First-principles data

Q: What does DFT-PBEsol give for triclinic Sn2PbGe3Te6 (P1, triclinic)?
A: The K0 is 39 GPa.

Task: estimate the DFT-PBEsol result for monoclinic Nb2Ni3Pt (C2, monoclinic).
Answer: K0 233 GPa

Q: What does MACE-MPA-0+D3(BJ) (machine-learned potential) give for monoclinic SrZrP2O8 (C2/m, monoclinic)?
A: The K0 is 59 GPa.

Q: What does DFT-PBEsol give for LiZrPtGa (F-43m)?
A: The K0 is 143 GPa.

Q: What does DFT-PBEsol give for trigonal SrHfP2O8 (P-3m1, trigonal)?
A: The K0 is 76 GPa.

Task: estimate the PET-OMat-S (machine-learned potential) result for cubic Mg6TiO8 (Fm-3m, cubic).
Answer: K0 136 GPa

Q: What does PET-MAD-S 1.6 (machine-learned potential) give for Ba2Zn3Al (Cm)?
A: The K0 is 29 GPa.

Task: estimate the LC-ωPBE result for LiTlGeF6 (P312).
Answer: K0 27 GPa

Task: estimate the DFT (LDA) result for Cd2Mg3S3Se2 (R3m).
Answer: K0 60 GPa

Q: What does DFT-HSE06 give for trigonal Ti3TaGa2N2 (P3m1, trigonal)?
A: The K0 is 190 GPa.

Task: estimate the DFT-PBEsol result for MgCd2HgSe4 (I-42m).
Answer: K0 50 GPa

Q: What does DFT-PBEsol give for tetragonal Al4NP3 (P-4m2, tetragonal)?
A: The K0 is 102 GPa.